- the first intermediate in the aqueous cleavage of the Si-O bond of Si(OSiH3)(OH)2-OH (a cluster model of SiO2) by H2F3⁻, 3 further explicit waters, etchant at 1 mol/L, associative path; at this point: adduct: B3LYP-D4/C-PCM Si–O distance to the leaving group 1.647 Å, new-bond length d(Si–F) 1.708 Å, angle of the new bond relative to the bond to the leaving group 91 °
- intermediate in the aqueous cleavage of the Si-O bond of Si(CH2OH)(OH)2-OSiH3 (a cluster model of a low-k film or a silane's monolayer) by water (helped by H3PO4), 3 further explicit waters, etchant at 1 mol/L, associative path; at this point: adduct: B3LYP-D4/C-PCM Si–O distance to the leaving group 1.800 Å
- the second transition state in the aqueous cleavage of the Si-O bond of Si(OSiH3)(OH)2-OSiH3 (a cluster model of SiO2) by HF2⁻, 1 further explicit water, etchant at 1 mol/L, associative path; at this point: Si-O breaks and H transfer: B3LYP-D4/C-PCM Si–O distance to the leaving group 1.958 Å, magnitude of the imaginary frequency ν‡ 82 cm⁻¹
- third transition state in the aqueous cleavage of the Si-O bond of Si-OH at a bridgehead of the cage Si(OSiH2O)3SiH (a cluster model of SiO2) by water, 3 further explicit waters, in pure water, associative path; at this point: 2 H transfers: B3LYP-D4/C-PCM Si–O distance to the leaving group 1.779 Å, magnitude of the imaginary frequency ν‡ 653 cm⁻¹
- first intermediate in the aqueous oxidation of the Si-Si bond of SiF3-SiH3 (a cluster model of silicon) by HO2⁻, 3 further explicit waters, etchant at 1 mol/L, multistep oxidation; at this point: adduct: B3LYP-D4/C-PCM new-bond length d(Si–O) 1.674 Å, angle of the new bond relative to the bond to the leaving group 122 °
- SiO₂ model cluster Si(OH)₂F-OSi(OH)₃ at the second transition state of its silicon–oxygen bond scission by HF in aqueous medium, 2 further explicit waters, etchant at 1 mol/L, associative path; at this point: H transfer: B3LYP-D4/C-PCM Si–O distance to the leaving group 1.838 Å, magnitude of the imaginary frequency ν‡ 536 cm⁻¹
- the product complex of the gas-phase ligand exchange Co(acac)2 + SiCl4 → Co(acac)Cl + SiCl3OC(CH3)(CHC(CH3)(O)), quartet; acac: acetylacetonate: ωB97X-D3(BJ) Si-O bond distance (bond that forms during the reaction) 1.71 Å, Mayer bond order of the Si–O bond formed in the reaction 1.76
- the second transition state in the aqueous cleavage of the Si-O bond of Si(OSiH3)F2-OSiH3 (a cluster model of SiO2) by water, 2 further explicit waters, in pure water, associative path; at this point: H transfer: B3LYP-D4/C-PCM Si–O distance to the leaving group 1.693 Å, magnitude of the imaginary frequency ν‡ 47 cm⁻¹
- third transition state in the aqueous cleavage of the Si-O bond of Si(OH)2-O in the ring Si(OH)2O(SiH2O)3 (a cluster model of SiO2) by HF, 3 further explicit waters, etchant at 1 mol/L, associative path; at this point: H transfer: B3LYP-D4/C-PCM Si–O distance to the leaving group 1.870 Å, magnitude of the imaginary frequency ν‡ 550 cm⁻¹
- first TS of acid hydrolysis of the Si–O bond of Si(OH)F₂–OSiH₃ (SiO₂ cluster model) with H₃O⁺ in aqueous solution, 6 further explicit waters, etchant at 1 mol/L, associative path; at this point: Si-O forms: B3LYP-D4/C-PCM Si–O distance to the leaving group 1.624 Å, magnitude of the imaginary frequency ν‡ 146 cm⁻¹, Si-O distance (forming bond) 2.307 Å, ∠(incoming group···central atom–leaving group) 82 °
- first transition state in the aqueous cleavage of the Si-O bond of Si(OSi(OH)3)F2-OSi(OH)3 (a cluster model of SiO2) by HF2⁻, 3 further explicit waters, etchant at 1 mol/L, associative path; at this point: Si-F forms: B3LYP-D4/C-PCM Si–O distance to the leaving group 1.610 Å, magnitude of the imaginary frequency ν‡ 211 cm⁻¹, Si-F distance (forming bond) 2.298 Å, ∠(incoming group···central atom–leaving group) 83 °